With r2SCAN, we obtain for Zr on the Ca site (12-fold site) in Ca-Zn-Ga compound Ca₃Zn₂Ga₉ [C2/m, No. 12] (1 in 6) a lattice constant a of 13.17 Å, a lattice constant b of 9.776 Å, a lattice constant c of 4.251 Å, a mean distance from the doped site to its 12 nearest neighbours of 3.156 Å and a change in volume per atom of -2.881 %. Calculations on a nanosheet of CdClI [P2₁/m, No. 11] (1 layer) with MVS yield an electron affinity of 3.03 eV. With PBEsol+DMFT, we obtain for a (010) slab of Mg-Ti-Au compound MgTiAu₄ [Cmmm, No. 65] (4.3 Å film) a largest lasting moment of a d shell in the paramagnet of 0.973 μB, a largest instantaneous moment of a d shell of 1.824 μB and a mass enhancement of the quasiparticles of 1.725. Calculations on a nanosheet of HfTaSe₂Te₂ [C2/m, No. 12] (1 layer) with rVV10 yield a formation energy of -0.60 eV/atom.